Computed values

With HSE06 (relaxed in HSE06) + transition-state theory with r²SCAN prefactors, we obtain for a V_O+2H complex in a-InZnO (In:Zn = 1:2) (mean over sites) (remark: a learned potential made the glass; not checked against measurements) a log10(k/s⁻¹) of the lowest-barrier metal-to-metal H hop at 100 °C, q = 0 of 4.3, a log10(k/s⁻¹) of the lowest-barrier metal-to-metal H hop at 250 °C, q = 0 of 6.8 and a log10(k/s⁻¹) of the lowest-barrier metal-to-metal H hop at 400 °C, q = 0 of 8.3.
With RPBE-D3//r²SCAN+rVV10, we obtain for XeF2 adsorbed on aminated monoclinic HfO2(001), with 3.8 bridging NH2 and 3.8 bridging OH per nm² (coverage 0.95 per nm², intact) (remark: not checked against measurements; the surface is metastable, as it has a lower form; at best metastable, as a reacted form is lower in r2SCAN+rVV10) an E_slab+ads − E_slab − E_ads,free of -0.36 eV.
Calculations on a Ga atom (bonded to 5 O at 1.86 to 2.01 Å) in Ga2O3 with an amorphous structure (defect-free, quenched sample 8) with r²SCAN with semicore states (remark: such values missed their lab check; a learned potential made the glass) yield a ⁷¹Ga NMR quadrupolar coupling parameter C_Q of 12.0 MHz.
With r²SCAN-D4//ωB97X-D3(BJ), we obtain for the gas-phase oxidative addition Rh(MeCp) + CH3CH2I → Rh(C2H5)(MeCp)I (remark: the same calculation in ωB97M-V missed its lab check on activation energies; backside and radical paths weren't searched) a transition-state enthalpy relative to the separated reactants at 298 K for the triplet pathway of -92.7 kJ mol⁻¹.
With harmonic transition-state theory on optB88-vdW//rev-vdW-DF2, we obtain for the reaction Mo(acac)3* + H* → Mo(acac)2* + Hacac* on Mo(110) precovered with 9.1 H per nm² (1.75 nm² cell, Hacac: acetylacetone (enol), acac: acetylacetonate) (remark: the same calculation in rev-vdW-DF2 missed its lab check on clean surfaces' barriers; the barrier may be too low, as DFT didn't follow the whole path; DFT didn't follow the whole path; may be too fast, as any rise to the separated fragments isn't counted) a log10 of the site-normalized forward rate constant in s⁻¹ at unit coverages, 200 °C of -16.4, a log10 of the site-normalized forward rate constant in s⁻¹ at unit coverages, 300 °C of -11.2 and a log10 of the site-normalized forward rate constant in s⁻¹ at unit coverages, 400 °C of -7.6.
With HSE06 on r²SCAN geometries, we obtain for a Ga atom (bonded to 4 O; 3.84 Å from the defect) at an O vacancy holding one H (charge -1; as H on metal; the missing O was bonded to 1 In and 2 Ga; nearest metals Ga at 1.3 Å, Ga at 1.8 Å, In at 2.4 Å, Ga at 3.1 Å and Ga at 3.6 Å) in a-InGaO (In:Ga = 1:5) (remark: such values missed their lab check; a learned potential made the glass; the structure isn't a minimum in HSE06; it may ionize in a larger cell; metals trap two of the electrons, and in HSE06 such forms are almost never as stable as charge +1) a ⁷¹Ga NMR quadrupolar coupling parameter C_Q of -19.8 MHz.
With collision-limit rate theory on CCSD(T)//ωB97X-D3(BJ), we obtain for HfF4 + HN(CH3)2 → Hf(N(CH3)2)F3 + HF (protonolysis, gas phase) (remark: the same calculation in ωB97M-V missed its lab check on rates; no saddle was found, and the real rate may be far lower; the pair may be trapped as a complex; a second search found a slower path, over a saddle) a decadic logarithm of an upper limit on the reaction rate constant in cm³ per molecule per second at 100 °C in the high-pressure limit of -22.9, a decadic logarithm of an upper limit on the reaction rate constant in cm³ per molecule per second at 200 °C in the high-pressure limit of -20.1, a decadic logarithm of an upper limit on the reaction rate constant in cm³ per molecule per second at 300 °C in the high-pressure limit of -18.2 and a decadic logarithm of an upper limit on the reaction rate constant in cm³ per molecule per second at 400 °C in the high-pressure limit of -16.9.
With HSE06 on r²SCAN geometries, we obtain for a recoiling Al atom in Al2O3 (corundum structure, bonded to 6 O, 190-atom cell at 0 K, kicked along [0.22 -0.47 0.25 1], 41° from pointing at a bonded neighbour, on a line that passes 0.7 Å from the Al atom 2.6 Å ahead, one trajectory after a recoil of 39.1 eV) (remark: not checked against measurements) a stored energy E_stored of the displacement damage after structural relaxation of 3.57 eV.
Calculations on CHCCHC* on Al/Ru-terminated RuAl(110) with r²SCAN+rVV10//rev-vdW-DF2 (remark: the same calculation in rev-vdW-DF2 missed its lab check; the slab's lower magnetic state isn't used) yield a reaction energy of formation from gaseous CH4 and gaseous H2 of 4.98 eV.
With ωB97X-D3(BJ), we obtain for the reactant complex of the gas-phase protolysis AlCl2F + HCl → AlCl3 + HF (singlet) a S − S(separated reactants) at 298 K and 1 bar of -120.2 J/(mol K) and a net charge of the first reactant fragment from Hirshfeld population analysis of -0.28 e.
With ωB97X-D3(BJ), we obtain for the gas-phase abstraction Pt(MeCp)(CH3)3 + O → Pt(cyclo[C(CH2)CHCHCHCH])(CH3)3 + OH a Hirshfeld charge q(Pt) in the first product of 0.49 e, a r(O–H) for the bond formed in the second product of 0.98 Å, a Mayer bond order of the new O-H bond in the second product of 0.99 and a net charge on O in the second product from Hirshfeld population analysis of -0.17 e.
With r²SCAN+rVV10, we obtain for the etch step (*N)ZrF3 + HF(g) + H2O(g) → *NH + H2O(g) + ZrF4(g) (HF breaking the last Zr-N back bond, with H2O as the proton's relay; once the site has reacted with 2 HF; Zr in place of the reacting Si atom; the site also has a dative bond to *NH2) on β-Si3N4(0001) with surface group densities of 6.0 nm⁻² for NH2 and 6.0 nm⁻² for NH (1.50 nm² cell) (remark: not checked against measurements) a total adsorption energy of the two co-adsorbed reactants (negative for exothermic adsorption) of -1.63 eV, a reaction energy ΔEr (free reactants → free products) of 0.33 eV, a reaction energy before product desorption (relative to isolated reactants) of -2.32 eV and an energy cost of releasing both volatile products from the surface into the gas phase of 2.66 eV.
With TASK, we obtain for an O interstitial near the Al2O3/Al0.25Ga0.75N(0001) interface (5.4 Å into the Al0.25Ga0.75N from interface 2, the N face, (000-1), of Al0.25Ga0.75N against Al2O3, bonded to 2 Al + 2 Ga at charge +2, bonded to 2 Al + 1 N at charge 0) (remark: one site in one model; a metastable level in HSE06; includes a wider rearrangement of the stack; the defect moves or rebonds away from this site; the same calculation in HSE06 missed its lab check) a Fermi level position above the Al0.25Ga0.75N VBM where the stable charge state changes between +2 and +1 of 1.07 eV and a Fermi level position above the Al0.25Ga0.75N VBM where the stable charge state changes between +1 and 0 of 0.87 eV.
With r2SCAN, we obtain for a Zn atom (bonded to 5 O; 2.81 Å from the defect) at an O vacancy holding two H (charge +2; as one H on metal and a hydroxyl; the missing O was bonded to 3 Ga; nearest metals Ga at 1.9 Å, Ga at 2.0 Å, Ga at 2.1 Å, Zn at 3.0 Å and Ga at 3.1 Å) in amorphous Ga-Zn oxide (Ga:Zn = 5:1) (remark: such values missed their lab check; a learned potential made the glass) a ⁶⁷Zn quadrupolar coupling constant C_Q of -8.3 MHz and an EFG tensor asymmetry of 0.87.
Calculations on Y_{Hf} in ordered Hf0.5Zr0.5O2 (Pc, no. 7) (polar orthorhombic phase, Hf and Zr in alternate (001) planes, charge 0, spin 1/2, about C1 symmetry, nucleus: Hf with 7 O at 2.02 to 2.22 Å, 2.21 Å from the atom with the most spin) with HSE06 (remark: a lower, rearranged state exists; the defect's images may have set the spin's place; the isotropic part lacks core polarization) yield an A_iso(¹⁷⁷Hf) of -21.8 MHz and a dipolar ¹⁷⁷Hf hyperfine coupling constant T (A∥ = a_iso + 2T) of -0.79 MHz.
With HSE06 ΔSCF on r²SCAN+rVV10 geometries, we obtain for a Si atom (in SiH3; bonded to 3 H, and to O of the surface) of the adsorbed product of the step O-H* + SiH3(NiPr2) → O-SiH3* + HNiPr2 on ZrO2(-111) (monoclinic, hydroxylated, 2.3 terminal OH + 2.3 bridging OH + 2.3 H2O per nm²) (coverage 0.75 per nm²) (remark: its lab check passed, but had no case like this; the product may have lower forms) a Si 2p3/2 binding energy (referenced to the vacuum level of the adsorbate-free surface, calibrated to one measured line) of 106.12 eV.
Calculations on atomic hydrogen adsorbed on the Si-terminated (110) surface of Mo3Si with 4.4 preadsorbed chlorine atoms per nm² (1.35 nm² cell) with r²SCAN+rVV10//rev-vdW-DF2 (remark: the same calculation in rev-vdW-DF2 missed its lab check on clean surfaces) yield a formation energy relative to H2(g) of -0.25 eV and an adsorption energy penalty vs. the clean surface (positive = weaker binding) of -0.10 eV.
With r2SCAN, we obtain for Re_{Nb} in NbSi2 (P6222, no. 180) a Re Bader charge of -0.53 e, an atomic magnetic moment of rhenium of 0 μB, an Ω_rel of -6.0 Å^3, a shortest Re-Si interatomic distance of 2.58 Å and a shortest Re-Nb interatomic distance of 3.26 Å.
Calculations on gaseous RuFCl (name: chlorofluororuthenium) with G0W0@ωB97X-D3(BJ)//ωB97X-D3(BJ) (remark: not checked against measurements) yield an EB of occupied level 7 (numbered from the HOMO, degenerate levels grouped) of 13.1 eV, an EB of occupied level 8 (numbered from the HOMO, degenerate levels grouped) of 13.2 eV, an EB of occupied level 9 (numbered from the HOMO, degenerate levels grouped) of 13.2 eV, an EB of occupied level 10 (numbered from the HOMO, degenerate levels grouped) of 13.9 eV, an EB of occupied level 11 (numbered from the HOMO, degenerate levels grouped) of 15.3 eV and an EB of occupied level 12 (numbered from the HOMO, degenerate levels grouped) of 16.3 eV.
With PBE0-D3(BJ)//ωB97X-D3(BJ), we obtain for the gas-phase dissociative electron attachment e⁻ + PMe2(OiPr) → PMe(OiPr) + CH3⁻ (remark: not checked against measurements) a 0 K thermochemical limit for the reaction of 2.99 eV.
With HSE06 on r²SCAN+rVV10 geometries, we obtain for an α-In2Se3-type monolayer of AlGaS2Se (S-Al-Se-Ga-S from the bottom) (the polar form is the one with its fourfold metal below, in a form with sixfold metals and the middle anion centred (AbCaB), on the polar form's lattice) (remark: not checked against measurements) an energy relative to the polar phase of 57.93 meV per 5-atom cell.
With ωB97M-V//r²SCAN+rVV10, we obtain for the reaction OH* + MeOH → OMe* + H2O (surface group's replacement) on hydroxylated hexagonal La2O3(0001) surface with 10.0 OH/nm² (1.20 nm² cell) (remark: not checked against measurements; a higher saddle may lie on the way; the barrier may be largely the molecule's release from another site; the saddle covers only part of the step) an activation energy from the adsorbed state of 0.73 eV, a TS energy vs. separated reactants of -0.30 eV, a reverse barrier height with respect to the products in their adsorbed state of 0.13 eV and an overall energy barrier including desorption (largest rise from any state to a later one) of 0.93 eV.
With G0W0@r²SCAN + r²SCAN relaxation energies, we obtain for Pd_{i} in rhombohedral LiNbO3 (R3c, no. 161) (remark: a lower state may be missing; less sure for a partly filled d or f shell; an unsure finite-size correction; a charge may not be stable; the host's gap is unsure; the guest may have taken a host atom's site; not converged with the cell's size; not checked against measurements) a (+3/+4) defect level above the top of the valence band of 2.46 eV.
Calculations on N on O's site near the interface of amorphous SiO2 on amorphous InGaZnO4 (3.0 Å into the amorphous InGaZnO4 from interface 1) with HSE06 (remark: one site in one model; a metastable level; includes a wider rearrangement of the stack; its depth differs with its charge; this method missed its lab check) yield a (+2/+1) charge transition level above the a-InGaZnO4 VBM of 1.24 eV.